Crystal	Space group	Case	Functional	Remark	Top optical phonon [cm-1]
AgC2SbTi4	P-6m2	-	DFT (PBEsol)	without LO-TO splitting	628
D03 AlCu3	-	+1.5% [111] uniaxial strain, lateral dimensions fixed	PET-OMat-S (machine-learned potential)	without LO-TO splitting	283
S3Se5Sn3Ti	P3m1	+1.6% uniaxial deformation along [1-100]	r²SCAN+D3(BJ)	without LO-TO splitting	333
FGeLaN2	Cmcm	-0.8% uniaxial deformation along [100]	r2SCAN meta-GGA	without LO-TO splitting	979
CsHgNaS2	I-4m2	-	WC	without LO-TO splitting	275
CsBrF2	Pnnm	at 8 GPa	DFT (PBEsol)	without LO-TO splitting	456
CoGeMg	P4/nmm	-	optPBE-vdW	without LO-TO splitting	282
AsAuBa2	Fm-3m	-	DFT-LDA	without LO-TO splitting	112
Ta2Fe	P-3m1	at 2.5 GPa	DFT (PBEsol)	without LO-TO splitting	224
Bi2P2TiZr3	P3m1	-	PET-OMat-S (machine-learned potential)	without LO-TO splitting	373
In2Ni	Fm-3m	-	SevenNet-l3i5 (machine-learned potential)	without LO-TO splitting	136
Sn6SiC	P3m1	-0.75% biaxial strain in the (0001) plane	GFN1-xTB (tight binding)	without LO-TO splitting	532
Al2PtRu2Ti	Cmmm	-	r2SCAN meta-GGA	without LO-TO splitting	349
Ag2BGaS4	I-4	-	PET-OMat-S (machine-learned potential)	without LO-TO splitting	590
TaIrAl	Imma	-	r2SCAN meta-GGA	without LO-TO splitting	544
As2Ca2Sr	P-3m1	-	DFT-LDA	without LO-TO splitting	223